First-principles data

According to r²SCAN + Landauer transport, NiAl (CsCl-type) Σ9[1-10](221) STGB with Al on Ni sites (solute coverage of 4.06 nm⁻²) (remark: this method missed its lab check on pure metals' clean boundaries; a lower structure may exist; may not be converged) has an increase in resistance-area product over the clean boundary of -0.060 fΩ m², a RA product of 1.06 fΩ m², a R̄ of 52.8 % and a G/A (Landauer) of 0.4999 ×10¹⁵ S/m².
According to LAK + Landauer transport, Ag at the Σ27 (115)[1-10] symmetric tilt grain boundary in fcc Cu (solute in place of Cu, solute density per area 1.0 nm⁻²) (remark: the same calculation in r2SCAN missed its lab check on pure metals' clean boundaries; may depend on the cell's size; may not be converged; the boundary changed form in its last relaxation) has an increase in resistance-area product over the clean boundary of 0.007 fΩ m², a RA product of 0.131 fΩ m², a R̄ of 12.9 % and a G/A (Landauer) of 0.9820 ×10¹⁵ S/m².
According to r²SCAN + Landauer transport, Si substituting for Al at the Σ5 (310)[001] symmetric tilt grain boundary in L12 Al3Sc (0.95 solute atoms per nm²) (remark: this method missed its lab check on pure metals' clean boundaries; may not be converged) has an increase in resistance-area product over the clean boundary of 0 fΩ m², a RA product of 1.79 fΩ m², a R̄ of 50.9 % and a G/A (Landauer) of 0.2844 ×10¹⁵ S/m².
At the r²SCAN + Landauer transport level, bcc Mo Σ23 asymmetric GB (40.5°, (5 -14 3)/(-5 -13 6)) with an interstitial O atom (stability rank 82 (of 86 sites, from the most stable down) by ML interatomic potential, 0.66 solute atoms per nm² of area) (remark: this method missed its lab check on pure metals' clean boundaries) shows an increase in resistance-area product over the clean boundary of 0.082 fΩ m², a RA product of 1.01 fΩ m², a mean electron reflection probability for incidence from the (5 -14 3) grain of 55.5 %, a mean electron reflection probability for incidence from the (-5 -13 6) grain of 54.8 % and a G/A (Landauer) of 0.5461 ×10¹⁵ S/m².
At the LDA + Landauer transport level, Co substituting for Si at the (110) twin boundary in MnP-type NiSi (2.94 solute atoms per nm²) (remark: the same calculation in r2SCAN missed its lab check on pure metals' clean boundaries; what a magnetic solute adds depends strongly on the functional; may not be converged) shows an increase in resistance-area product over the clean boundary of 0.44 fΩ m², a RA product of 1.58 fΩ m², a R̄ of 49.5 % and a G/A (Landauer) of 0.3130 ×10¹⁵ S/m².
According to PBEsol + Landauer transport, the C interstitial solute at the 70° (10 -6 -4 1)/(8 -6 -2 -9) asymmetric GB in hcp-Ru (stability rank 3 (of 94 sites, from the most stable down) by ML interatomic potential, 0.99 solute atoms per nm² of area) (remark: the same calculation in r2SCAN missed its lab check on pure metals' clean boundaries) has an increase in resistance-area product over the clean boundary of 0.005 fΩ m², a RA product of 0.768 fΩ m², a mean electron reflection probability for incidence from the (10 -6 -4 1) grain of 51.7 %, a mean electron reflection probability for incidence from the (8 -6 -2 -9) grain of 57.6 % and a G/A (Landauer) of 0.7121 ×10¹⁵ S/m².
At the PBEsol + Landauer transport level, Ru at the Σ5 [001] symmetric tilt grain boundary with (210) boundary plane in fcc Ir (solute in place of Ir, solute density per area 6.05 nm⁻²) (remark: the same calculation in r2SCAN missed its lab check on pure metals' clean boundaries; the solute hardly binds there; the solute's site lies off the boundary plane; may not be converged) shows an increase in resistance-area product over the clean boundary of 0.119 fΩ m², a RA product of 0.567 fΩ m², a R̄ of 53.9 % and a G/A (Landauer) of 0.9512 ×10¹⁵ S/m².
At the r²SCAN + Landauer transport level, P substituting for Al at the Σ3 (111)[1-10] symmetric tilt grain boundary in CsCl-type RuAl (solute coverage of 3.24 nm⁻²) (remark: this method missed its lab check on pure metals' clean boundaries; may not be converged) shows an increase in resistance-area product over the clean boundary of -0.020 fΩ m², a RA product of 1.48 fΩ m², a R̄ of 67.3 % and a G/A (Landauer) of 0.4538 ×10¹⁵ S/m².